DFT results

When Y<sub>2</sub>CoMnO<sub>6</sub> in P-6m2 is calculated with PBE, the magnetic moment per atom is 0.57 μB per atom.